At the r2SCAN+D3(BJ) level, PdRhScY (Imm2) (remark: doubtful: it includes the strain energy of another functional's geometry) shows an energy relative to the composition-weighted average of Sc2RhPd and Y2RhPd in their Fm-3m forms of 37.56 meV atom⁻¹.